With r²SCAN, we obtain for Pt6Al7InSi (space group P1, triclinic) an avg. distance from Al to its 11 NNs of 2.811 Å.